surface reaction HCHO(ads) → CH2(ads) + O(ads) on Ir(111) precovered with 1.9 ethylcyclopentadienyl groups per nm², 1.61 nm² cell; optB88-vdW//rev-vdW-DF2 (remark: not checked against measurements; an adsorbed state may be short-lived); energy change of the surface reaction, each species adsorbed on its own: -0.16 eV
amorphous SiOₓ with x = 1.75 (modelled as Si40O70), reaction Si-O + HBr → Si-Br + H-O of one molecule with one Si-O bond, at one 1.65 Å bond picked for a low transition state, with the attacked Si bonded to 3 O and 1 Si, and the leaving O to 2 Si at an angle of 135° to the bond; r²SCAN on r²SCAN+rVV10 geometries (remark: not checked against measurements; the glass is a bond-switching model); initial-state energy (molecule next to the bond) referenced to the free gas and the bare glass: 0.16 eV